Calculated properties

r2SCAN+rVV10 run on LiBa2AlSi2 (space group Ibam, no. 72) finished: calculated band gap = 0.0 eV
r²SCAN run on Ba2W3O10 (space group C2/m, no. 12) finished: calculated band gap = 0.0 eV
HSE06 run on Ca2In2Se5 (space group P-3m1, no. 164) finished: calculated band gap = 1.0 eV
HSE06 run on Y4Ga4O11 (space group P1, no. 1) finished: calculated band gap = 2.8 eV
DD-r2SCANH with spin-orbit coupling run on MgZnSiTe4 (space group I-4, no. 82) finished: calculated band gap = 2.0 eV
r2SCAN+rVV10 run on scheelite-type sodium perrhenate finished: calculated band gap = 4.0 eV
r²SCAN run on ScHfN2 (space group I41/amd, no. 141) finished: calculated band gap = 0.0 eV
HSE06 run on KNaSmTaO5 (space group P4/nmm, no. 129) (remark: 4f levels left out) finished: calculated band gap = 5.1 eV
HSE06 run on ordered TlTe0.75Se0.25 (space group I4/mcm, no. 140) finished: calculated band gap = 0.0 eV
r²SCAN run on Y3ScO6 (space group Ia-3, no. 206) finished: calculated band gap = 4.3 eV
GW (G₀W₀@r2SCAN) run on Ba5Mo2N7 (space group P-1, no. 2), start: r²SCAN finished: calculated band gap = 1.8 eV
r²SCAN run on gamma-indium(III) selenide (space group P61, no. 169) finished: calculated band gap = 1.6 eV [experiment: band gap 1.81 eV (γ)]
DD-r2SCANH with spin-orbit coupling run on CaGe4O9 (space group C2, no. 5) finished: calculated band gap = 6.9 eV
G0W0 with spin-orbit coupling run on half-Heusler ZrIrAs finished: calculated band gap = 0.7 eV
HSE06 run on Y2Te5 (space group Cmcm, no. 63) finished: calculated band gap = 0.0 eV
HSEsol run on CsNdNb2O7 (space group Pmc21) (remark: 4f levels left out) finished: calculated band gap = 4.1 eV [experiment: CsNdNb2O7 (phase not stated): band gap 3.64 eV (powder)]
PBEsol run on Ti3TlN (space group Pm-3m, no. 221) finished: calculated band gap = 0.0 eV
vdW-DF3-opt2 run on Pt2HgPo3 (space group P-3m1, no. 164) finished: calculated band gap = 0.0 eV
r2SCAN0 run on AgZn2F5 (space group Cmcm, no. 63) finished: calculated band gap = 4.6 eV
r2SCAN+U run on FeV(PO4)2F2 (space group P-1, no. 2) finished: calculated band gap = 1.5 eV
HSE06 run on wurtz-stannite copper zinc silicon sulfide finished: calculated band gap = 2.7 eV [experiment: band gap 3.25 eV (orthorhombic, wurtzite-derived)]
HSE06 run on SrTi2O5 (space group Pmmn, no. 59) finished: calculated band gap = 4.9 eV
HSE06 run on Sr3P2O2S6 (space group P-3, no. 147) finished: calculated band gap = 4.0 eV
HSE06 run on TiSbO4 (space group P-1) finished: calculated band gap = 2.5 eV